First-principles data

Within HSE06+rVV10 on r²SCAN+rVV10 geometries, Cs single atom on defective free-standing 1H-WS2 monolayer with a four-atom vacancy (1 W + 3 neighbouring S) cut from the upper side (where it lands from above, in a periodic sheet of 77 atoms) is found to have an absolute HOMO level on the vacuum scale, atom side of -4.60 eV and a lowest unoccupied eigenvalue aligned to the electrostatic vacuum potential on the atom's side of -3.88 eV.
Within transition-state theory on rev-vdW-DF2//r²SCAN+rVV10, the ligand transfer F* + SiHCl(CH3)2 → Cl* + SiHF(CH3)2, which hands Cl to a top Si atom (originally bonded to 3 N and 1 F) on β-Si3N4(0001) surface terminated with 6.0 F and 6.0 NH per nm² (1.50 nm² cell) (remark: r2SCAN+rVV10 missed its lab check on barriers) is found to have a log10 of the rate in s⁻¹ at which a free site reacts over the barrier with the gas at 1 Torr, 150 °C of -21.7, a log10 of the rate in s⁻¹ at which a free site reacts over the barrier with the gas at 1 Torr, 250 °C of -17.5, a log10 of the rate in s⁻¹ at which a free site reacts over the barrier with the gas at 1 Torr, 350 °C of -14.7, a log10 k (k in s⁻¹) at 150 °C, starting from the adsorbed state of -14.1, a log10 k (k in s⁻¹) at 250 °C, starting from the adsorbed state of -9.1 and a log10 k (k in s⁻¹) at 350 °C, starting from the adsorbed state of -5.7.
the reaction of Si(OH)3–OSi(OH)3 (model compound for SiO2) with H3PO4 and the H3O⁺ ion that cleaves the Si–O linkage in water (3 further explicit waters, etchant at 1 mol/L, its parts already together, associative path) was studied in PBE0-D3(BJ)/SMD//B3LYP-D4 (remark: this method missed its lab check), where its Gibbs free energy of activation ΔG‡ at 25 °C for the greatest climb from the reactants or any previously reached minimum equals 64.1 kJ/mol and its decadic logarithm of the Eyring–Polanyi rate per bond in s⁻¹ at 25 °C with the pre-formed etchant complex at 1 mol dm⁻³ equals 1.6.
Within DD-RSH-CAM, a Co atom occupying a Ti lattice site in rutile titania (remark: this method missed its lab check) is found to have a maximum stable charge state of 1 e and a lowest charge state that is stable of -3 e.
the reaction CH2CCHC* → CH2C* + CHC* on Ir(111) precovered with 3.9 C per nm² (1.03 nm² cell) was studied in harmonic transition-state theory on RPBE//rev-vdW-DF2 (remark: the layer rearranges into a higher form than its reference, and a lower one may exist; the search may have missed a lower arrangement of the layer), where its decadic logarithm of the forward rate coefficient in s⁻¹ at 200 °C equals -3.1, its decadic logarithm of the forward rate coefficient in s⁻¹ at 300 °C equals -0.1, its decadic logarithm of the forward rate coefficient in s⁻¹ at 400 °C equals 2.0 and its 300 °C reverse rate constant per site at unit coverages, log10(k/s⁻¹) equals 3.5.
Si–N bond scission by aqueous HF/H3PO4 in the SiN_x model cluster SiH(OH)2-NHSiH3 (3 further explicit waters, etchant at 1 mol/L, its parts already together, associative path) was studied in r²SCAN-D4/SMD//B3LYP-D4 (remark: this method missed its lab check; the change with temperature is unreliable; ωB97M-V's Si-N barriers are far below those from measured etch rates), where its decadic logarithm of the Eyring–Polanyi rate per bond in s⁻¹ at 80 °C with the pre-formed etchant complex at 1 mol dm⁻³ equals 6.6 and its decadic logarithm of the Eyring–Polanyi rate per bond in s⁻¹ at 160 °C with the pre-formed etchant complex at 1 mol dm⁻³ equals 5.8.
The band of the rock of CH3 bonded to Si (mixed with the antisymmetric Si-C stretch of CH3 bonded to Si; the lower in wavenumber of 2 such; 2 modes per cell) at the reacting site after the step Si-H* + SiMe3(NMe2) → Si-SiMe3* + HNMe2 on hydrogen-terminated silicon (111) with one hydrogen atom on every surface atom (1.2 nm² cell) was studied in DFT-PBEsol (remark: the product may have lower forms), where its intensity-weighted band centre (harmonic) equals 725 cm⁻¹.
Mn at the (11-24)[1-100] symmetric tilt grain boundary of hcp Ru (substituting for Ru 1.2 Å from the boundary plane, one solute atom per 0.65 nm²) was studied in DFT-r2SCAN (remark: this method missed its lab check), where its solute binding energy relative to a substitutional site in bulk Ru, negative if bound equals -0.28 eV.
A C atom (bonded to 3 H and C; one of 2 alike) of intact adsorbed ZnEt2 on MgO(111) after surface hydroxylation, with 13.1 OH/nm² in bridging positions (coverage 1.09 per nm²) was studied in PBEsol ΔSCF on r²SCAN+rVV10 geometries (remark: its lab check passed, but had no case like this), where its C 1s binding energy (referenced to the vacuum level of the adsorbate-free surface, calibrated to one measured line) equals 287.94 eV.
Within ωB97X-D3(BJ), the transition state of the gas-phase oxidative addition Rh(C2H4)(acac) + HF → RhH(C2H4)(acac)F (singlet path; acac: acetylacetonate) is found to have an absolute value of the imaginary frequency of 1060 cm⁻¹ and a Hirshfeld group charge Q of the atoms originating from the first reactant of 0.21 e.
GaN(10-10) with one NH2 on each top Ga and one H on each top N, after adsorption of 6.1 HCl per nm² (0.99 nm² cell) was studied in HSE06//r²SCAN+rVV10, where its E_vac(modified) − E_vac(unmodified), each relative to the potential deep in the slab equals 1.20 eV.
The reaction O-H* + ZrCp(NMe2)3 → O-Zr(C5H5)(NMe2)2* + HNMe2 (first ligand exchange) on α-Al2O3(0001) carrying 5.1 terminal OH/nm² and 5.1 bridging OH/nm² (1.37 nm² cell) was studied in RPBE//r²SCAN+rVV10 (remark: not checked against measurements; other bonds change too), where its reaction energy with both reactants and products at infinite separation equals -0.17 eV, its E(adsorbed products) − E(separated reactants), before desorption equals 0.26 eV and its desorption energy of the gaseous product equals -0.43 eV.